[HSE06 on r²SCAN geometries] amorphous mixed oxide of indium, gallium and zinc in the atomic proportions 4:1:1, O atom (bonded to 2 In and 2 Zn; 3.71 Å from the defect) at interstitial H (charge -1; as a hydroxyl; nearest metals In at 2.3 Å, Zn at 2.4 Å, In at 2.5 Å, Zn at 2.5 Å and In at 2.7 Å) (remark: such values missed their lab check; a learned potential made the glass; it may ionize in a larger cell; metals trap two of the electrons, and in HSE06 such forms are almost never as stable as charge +1; the sign means little, as η is near 1): quadrupole coupling C_Q of ¹⁷O = -1.73 MHz
[r2SCAN] glassy InGaZnO4, O atom (bonded to 1 In, 2 Ga and 1 Zn; to 2 Ga and 1 Zn without the defect; 3.69 Å from the defect) at interstitial H (charge -1; as H on metal; nearest metals In at 1.7 Å, Ga at 1.9 Å, Ga at 2.9 Å, In at 3.4 Å and In at 3.5 Å) (remark: such values missed their lab check; a learned potential made the glass; usually not the lowest form at this charge): quadrupole coupling C_Q of ¹⁷O = 1.42 MHz, field-gradient asymmetry η = 0.47
[LAK on r²SCAN geometries] amorphous In-Ga-O with In:Ga = 1:1, O atom (bonded to 2 In and 1 Ga at 1.95 to 2.16 Å), defect-free, quenched sample 4 (remark: such values missed their lab check; a learned potential made the glass): quadrupole coupling C_Q of ¹⁷O = 4.51 MHz
[HSE06 on r²SCAN geometries] amorphous In-Ga-O with In:Ga = 1:5, O atom (bonded to 1 In and 3 Ga; 2.81 Å from the defect) at an O vacancy (charge 0; the missing O was bonded to 3 Ga; nearest metals Ga at 1.5 Å, Ga at 1.6 Å, Ga at 2.3 Å, In at 3.1 Å and Ga at 3.4 Å) (remark: such values missed their lab check; a learned potential made the glass): quadrupole coupling C_Q of ¹⁷O = -0.84 MHz
[HSE06 on r²SCAN geometries] amorphous In-Ga-Zn oxide (In:Ga:Zn = 2:2:1), O atom (bonded to 3 In at 2.04 to 2.11 Å), defect-free, quenched sample 4 (remark: such values missed their lab check; a learned potential made the glass): quadrupole coupling C_Q of ¹⁷O = 3.50 MHz
[LAK on r²SCAN geometries] amorphous In-Ga-Zn oxide (In:Ga:Zn = 2:1:1), O atom (bonded to 3 In; 2.72 Å from the defect) at an O vacancy (charge +2; the missing O was bonded to 4 In; nearest metals In at 2.1 Å, In at 2.5 Å, In at 2.6 Å, In at 2.7 Å and Zn at 3.6 Å) (remark: such values missed their lab check; a learned potential made the glass): quadrupole coupling C_Q of ¹⁷O = 5.43 MHz
[LAK on r²SCAN geometries] amorphous mixed oxide of indium, gallium and zinc in the atomic proportions 3:1:1, O atom (bonded to 2 Ga and 1 Zn at 1.84 to 2.03 Å), defect-free, quenched sample 1 (remark: such values missed their lab check; a learned potential made the glass; the sign means little, as η is near 1): quadrupole coupling C_Q of ¹⁷O = 3.40 MHz
[HSE06 on r²SCAN geometries] amorphous In-Ga-O with In:Ga = 2:1, O atom (bonded to 2 In and 1 Ga; 2.92 Å from the defect) at an O vacancy holding one H (charge -1; as H on metal; the missing O was bonded to 3 In and 1 Ga; nearest metals In at 1.7 Å, Ga at 2.2 Å, In at 2.2 Å, Ga at 2.5 Å and Ga at 3.5 Å) (remark: such values missed their lab check; a learned potential made the glass; metals trap two of the electrons, and in HSE06 such forms are almost never as stable as charge +1): quadrupole coupling C_Q of ¹⁷O = 3.71 MHz
[LAK on r²SCAN geometries] amorphous In-Zn-O with In:Zn = 1:3, O atom (bonded to 1 In and 3 Zn; 3.82 Å from the defect) at an O vacancy holding two H (charge +2; as one H on metal and a hydroxyl; the missing O was bonded to 3 In and 1 Zn; nearest metals Zn at 2.1 Å, In at 2.1 Å, In at 2.2 Å, In at 2.7 Å and Zn at 2.8 Å) (remark: such values missed their lab check; a learned potential made the glass): quadrupole coupling C_Q of ¹⁷O = 2.14 MHz
[r2SCAN] amorphous In-Zn oxide (In:Zn = 1:1), O atom (bonded to 1 In and 2 Zn; 3.92 Å from the defect) at interstitial H (charge +1; as a hydroxyl; nearest metals In at 2.5 Å, In at 2.7 Å, In at 2.7 Å, Zn at 2.8 Å and Zn at 2.9 Å) (remark: such values missed their lab check; a learned potential made the glass; includes a lasting rearrangement of the glass): quadrupole coupling C_Q of ¹⁷O = 4.30 MHz, field-gradient asymmetry η = 0.14
[HSE06 on r²SCAN geometries] amorphous In-Ga-Zn oxide (In:Ga:Zn = 2:1:2), O atom (bonded to 2 In, 1 Ga and 1 Zn; 3.01 Å from the defect) at an O vacancy holding two H (charge +2; as one H on metal and a hydroxyl; the missing O was bonded to 3 In and 1 Ga; nearest metals Ga at 1.8 Å, In at 2.3 Å, In at 2.5 Å, In at 2.5 Å and Ga at 3.6 Å) (remark: such values missed their lab check; a learned potential made the glass): quadrupole coupling C_Q of ¹⁷O = -3.45 MHz
[r2SCAN] amorphous In-Ga-Zn oxide (In:Ga:Zn = 4:2:3), O atom (bonded to 1 In, 1 Ga and 1 Zn; 1.86 Å from the defect) at interstitial H (charge -1; as a hydroxyl; nearest metals Ga at 2.3 Å, Zn at 2.5 Å, Zn at 2.5 Å, Zn at 2.5 Å and Ga at 2.6 Å) (remark: such values missed their lab check; a learned potential made the glass; it may ionize in a larger cell; metals trap two of the electrons, and in HSE06 such forms are almost never as stable as charge +1): quadrupole coupling C_Q of ¹⁷O = -3.24 MHz, field-gradient asymmetry η = 0.85
[HSE06 on r²SCAN geometries] amorphous In-Zn-O with In:Zn = 1:5, O atom (bonded to 2 In and 2 Zn; 3.16 Å from the defect) at an O vacancy (charge 0; the missing O was bonded to 3 In; nearest metals In at 1.8 Å, In at 1.9 Å, In at 2.3 Å, Zn at 3.1 Å and Zn at 3.2 Å) (remark: such values missed their lab check; a learned potential made the glass): quadrupole coupling C_Q of ¹⁷O = -2.89 MHz
[r2SCAN] amorphous Ga-Zn-O with Ga:Zn = 2:1, O atom (bonded to 2 Ga and 2 Zn; 2.98 Å from the defect) at an O vacancy holding one H (charge -1; as H on metal; the missing O was bonded to 3 Ga; nearest metals Ga at 1.8 Å, Ga at 2.4 Å, Ga at 2.5 Å, Ga at 2.6 Å and Zn at 3.0 Å) (remark: such values missed their lab check; a learned potential made the glass; metals trap two of the electrons, and in HSE06 such forms are almost never as stable as charge +1): quadrupole coupling C_Q of ¹⁷O = -3.37 MHz, field-gradient asymmetry η = 0.47
[r²SCAN with semicore states] amorphous In-Ga oxide (In:Ga = 1:2), O atom (bonded to 1 In and 2 Ga at 1.85 to 2.12 Å), defect-free, quenched sample 1 (remark: such values missed their lab check; a learned potential made the glass): quadrupole coupling C_Q of ¹⁷O = 4.50 MHz
[LAK on r²SCAN geometries] amorphous mixed oxide of indium, gallium and zinc in the atomic proportions 2:1:3, O atom (bonded to 4 In; 3.93 Å from the defect) at an O vacancy (charge 0; the missing O was bonded to 1 In, 1 Ga and 2 Zn; nearest metals Ga at 1.7 Å, In at 1.9 Å, Zn at 2.0 Å, Zn at 2.6 Å and Ga at 2.8 Å) (remark: such values missed their lab check; a learned potential made the glass; it may ionize in a larger cell): quadrupole coupling C_Q of ¹⁷O = -1.28 MHz